When the aqueous cleavage of the Si-O bond of Si(OH)3-OCH3 (a cluster model of deposited SiO2) by HF with H3O⁺ (extra explicit H2O: 3, etchant: 1 mol/L, preassociated, mechanism: associative) is calculated with LC-ωPBE-D3(BJ)/SMD//B3LYP-D4 (remark: this method missed its lab check), the G_rel of the reactant complex (RC) at 25 °C, with the infinitely separated reactants set to zero is 24.5 kJ mol⁻¹, the ΔG(separated reactants → TS1) for Si-F formation with 3 H transfers at 25 °C is 60.3 kJ mol⁻¹, the G_rel of the intermediate (adduct, 25 °C, separated reactants as reference) is 14.9 kJ mol⁻¹, the Gibbs free energy of TS2 (Si–O bond cleavage) relative to the separated reactants at 25 °C is 24.6 kJ mol⁻¹ and the free energy of the product complex with respect to the isolated reactants at 25 °C is -7.9 kJ mol⁻¹.
When the aqueous cleavage of the Hf-O bond of Hf(OH)3-OY(OH)2(H2O) (a cluster model of doped or mixed HfO2) by HF2⁻ (with 3 extra explicit water molecules and 1 M etchant, route where the new group first attaches to the metal) is calculated with ωB97M-V/C-PCM//B3LYP-D4 (remark: this method missed its lab check; includes the metal's uptake of water; the metal may hold too few waters; forms with a further bridge, which can be much lower, were left out), the G_rel of the reactant complex (RC) at 25 °C, with the infinitely separated reactants set to zero is -138.1 kJ mol⁻¹, the activation free energy from the separated reactants to the first transition state (Hf–F bond formation) at 25 °C is -108.1 kJ mol⁻¹, the relative free energy ΔG of IM1 at 25 °C (bond still intact, new ligand other than water at the metal centre, separated reactants taken as zero) is -203.5 kJ mol⁻¹, the G_rel of the 2nd TS (H transfer, 25 °C, reference: reactants at infinite separation) is -158.4 kJ mol⁻¹, the Gibbs energy of the 2nd intermediate with respect to the infinitely separated reactants at 25 °C (bond retained, new group other than water coordinated to the metal) is -164.3 kJ mol⁻¹ and the free energy of the product complex with respect to the isolated reactants at 25 °C is -223.0 kJ mol⁻¹.
When the Al(OH)₂(H₂O)-OSi(OH)₃ + H₂PO₄⁻ reaction in water (Al–O bond breaking, Al silicate cluster model) (with 3 extra explicit water molecules and 1 M etchant, route where the new group first attaches to the metal) is calculated with ωB97M-V/C-PCM//B3LYP-D4 (remark: this method missed its lab check; includes the metal's uptake of water; the metal may hold too few waters; forms with a further bridge, which can be much lower, were left out), the G_rel of the reactant complex (RC) at 25 °C, with the infinitely separated reactants set to zero is -34.1 kJ mol⁻¹, the free energy of TS1 (Al–O formation with H transfer) relative to the isolated reactants at 25 °C is -17.0 kJ mol⁻¹, the relative free energy ΔG of IM1 at 25 °C (bond still intact, new ligand other than water at the metal centre, separated reactants taken as zero) is -79.1 kJ mol⁻¹, the Gibbs energy of the 2nd intermediate with respect to the infinitely separated reactants at 25 °C (bond retained, new group other than water coordinated to the metal) is -28.7 kJ mol⁻¹, the Gibbs free energy of TS3 (Al-O bond cleavage) relative to the separated reactants at 25 °C is -23.2 kJ mol⁻¹ and the free energy of the product complex with respect to the isolated reactants at 25 °C is -59.1 kJ mol⁻¹.
We ran LC-ωPBE-D3(BJ)/SMD//B3LYP-D4 on the rupture of the Si–N linkage of Si(NHSiH₃)(NH₂)₂–NH₂ (a molecular model of silicon nitride) by HF and H₃O⁺ acting together in water (extra explicit H2O: 3, etchant: 1 mol/L, preassociated, mechanism: associative) (remark: this method missed its lab check) and found that its G_rel of the reactant complex (RC) at 25 °C, with the infinitely separated reactants set to zero is -41.7 kJ mol⁻¹, its activation free energy from the separated reactants to the first transition state (Si–O bond formation) at 25 °C is -30.1 kJ mol⁻¹, its free-energy difference at 25 °C (first intermediate, an adduct, minus separated reactants) is -61.1 kJ mol⁻¹, its relative free energy at 25 °C of the adduct formed as the second intermediate, with the sum of the isolated reactants set to zero is -88.2 kJ mol⁻¹, its TS3 Gibbs energy vs. free reactants (2 H transfers, 25 °C) is -77.6 kJ mol⁻¹ and its G(INT3, adduct) − G(separated reactants) at 25 °C is -106.9 kJ mol⁻¹.
When hydrolytic Si–N scission by liquid H2O in a SiF₃-NH₂ cluster representing silicon nitride (extra explicit H2O: 3, medium: pure water, mechanism: associative) is calculated with PBE0-D3(BJ)/SMD//B3LYP-D4 (remark: this method missed its lab check), the G_rel of the reactant complex (RC) at 25 °C, with the infinitely separated reactants set to zero is 19.5 kJ mol⁻¹, the free-energy difference at 25 °C (first intermediate, an adduct, minus separated reactants) is 7.8 kJ mol⁻¹, the relative free energy at 25 °C of the adduct formed as the second intermediate, with the sum of the isolated reactants set to zero is 10.8 kJ mol⁻¹, the G(INT3, adduct) − G(separated reactants) at 25 °C is -46.5 kJ mol⁻¹, the ΔG(isolated reactants → Si–N cleavage TS4) at 25 °C is -6.8 kJ mol⁻¹ and the free energy of the product complex with respect to the isolated reactants at 25 °C is -78.7 kJ mol⁻¹.
When the aqueous cleavage of the Ga-O bond of Ga(OH)2(H2O)-OIn(OH)2(H2O) (a cluster model of an oxide of In, Ga, Zn or Sn, such as IGZO or ITO) by HF2⁻ (with 3 extra explicit water molecules and 1 M etchant, route where the new group first attaches to the metal) is calculated with PBE0-D3(BJ)/SMD//B3LYP-D4 (remark: this method missed its lab check; includes the metal's uptake of water; the metal may hold too few waters; forms with a further bridge, which can be much lower, were left out), the G_rel of the reactant complex (RC) at 25 °C, with the infinitely separated reactants set to zero is -40.1 kJ mol⁻¹, the activation free energy from the separated reactants to the first transition state (Ga–F bond formation) at 25 °C is -23.1 kJ mol⁻¹, the relative free energy ΔG of IM1 at 25 °C (bond still intact, new ligand other than water at the metal centre, separated reactants taken as zero) is -38.5 kJ mol⁻¹, the free energy of the second transition state (formation of the Ga–F bond) relative to the isolated reactants at 25 °C is -27.4 kJ mol⁻¹, the Gibbs energy of the 2nd intermediate with respect to the infinitely separated reactants at 25 °C (bond retained, new group other than water coordinated to the metal) is -42.0 kJ mol⁻¹ and the free energy of the product complex with respect to the isolated reactants at 25 °C is -33.3 kJ mol⁻¹.
We ran PBE0-D3(BJ)/SMD//B3LYP-D4 on the aqueous cleavage of the Si-Si bond of SiH(GeH3)(SiH3)-SiH3 (a cluster model of SiGe) by OH⁻ (3 further explicit waters, etchant at 1 mol/L, associative path) (remark: this method missed its lab check) and found that its G_rel of the reactant complex (RC) at 25 °C, with the infinitely separated reactants set to zero is 34.0 kJ mol⁻¹, its activation free energy from the separated reactants to the first transition state (Si–O bond formation) at 25 °C is 55.7 kJ mol⁻¹, its free-energy difference at 25 °C (first intermediate, an adduct, minus separated reactants) is 30.1 kJ mol⁻¹, its ΔG(TS2, Si–Si cleavage) vs. separated reactants at 25 °C is 67.1 kJ mol⁻¹, its relative Gibbs energy ΔG of INT2 (bond cleaved, incoming group bound to the central atom, 25 °C, separated reactants as zero) is 53.2 kJ mol⁻¹ and its free energy of the product complex with respect to the isolated reactants at 25 °C is -35.7 kJ mol⁻¹.
When the wet-etch step in which aqueous HF cleaves the Si-Si bond of the Si(GeH₃)₂(OH)-SiH₃ cluster representing SiGe (3 extra explicit H2O, [etchant] = 1 M, associative pathway) is calculated with PBE0-D3(BJ)/SMD//B3LYP-D4 (remark: this method missed its lab check), the G_rel of the reactant complex (RC) at 25 °C, with the infinitely separated reactants set to zero is 14.3 kJ mol⁻¹, the ΔG(separated reactants → TS1) for Si-F formation with 2 H transfers at 25 °C is 61.1 kJ mol⁻¹, the G_rel of the intermediate (adduct, 25 °C, separated reactants as reference) is 56.8 kJ mol⁻¹, the ΔG‡ of TS2 for Si–Si scission with 2 H transfers at 25 °C, measured from the separated reactants is 99.2 kJ mol⁻¹ and the free energy of the product complex with respect to the isolated reactants at 25 °C is -65.8 kJ mol⁻¹.